Computed values

potassium copper arsenide K2CuAs (space group #63) by r²SCAN → mean atomic volume 28 Å3/atom
rubidium lead fluoride RbPbF3 (space group #161) by r²SCAN → crystallographic density Dx 5.66 g cm⁻³, signed distance to the hull of all other phases (positive above) 15 meV/atom, cohesive energy per atom 3.93 eV/atom
Zn2(NO3)Cl3 (space group #5) by r²SCAN+rVV10 (remark: without LO-TO splitting) → highest phonon wavenumber at q = 0 (without LO–TO splitting) 1470 cm⁻¹
strontium tin hydride SrSnH6 (space group #166) by r²SCAN → calculated minimum direct energy gap 2.66 eV
MgHF (space group #12) by HSE → static k value 4
scandium zinc phosphide ScZn3P3 (space group #160) by r²SCAN → ΔEf -0.7 eV/atom
yttrium scandium rhenium telluride Y3Sc3ReTe2 (space group #189) by r²SCAN → mean atomic volume 25 Å3/atom
Ta2WB2 (space group P4/mbm) by PBEsol, Reuss's bound at 300 K → Reuss lower bound on the bulk modulus at room temperature from GGA-PBEsol 300 GPa